Calculated properties

According to rev-vdW-DF2, Sb_5 on clean MgO(100) (unreacted with the surface) (remark: the same calculation in r2SCAN+rVV10 missed its lab check; the program warned about an electronic state; the flat form isn't level) has a heaped or upright minus flat-lying energy difference of -0.46 eV.

At the rev-vdW-DF2 level, a 2-atom Ni cluster on the β-Si3N4(10-10) surface with NH2 and NH groups at 4.5 and 4.5 per nm², respectively (unreacted with the surface) (remark: the same calculation in r2SCAN+rVV10 missed its lab check; may include a change of the surface itself; an atom lies within the surface; a lower flat form between the capping groups may have been missed; rests on an intact structure that is metastable against reacting with the surface) shows a heaped or upright minus flat-lying energy difference of 0.00 eV.

According to r2SCAN+rVV10, Pt_3 on clean RuO2(110) (unreacted with the surface) (remark: this method missed its lab check; the slab's magnetism may be an artefact) has a heaped or upright minus flat-lying energy difference of 0.50 eV.

According to PBEsol, a 6-atom Mg cluster on α-cristobalite SiO2(101) with 4.9 F per nm² (unreacted with the surface) (remark: the same calculation in r2SCAN+rVV10 missed its lab check; the flat form isn't level) has a heaped or upright minus flat-lying energy difference of -0.73 eV.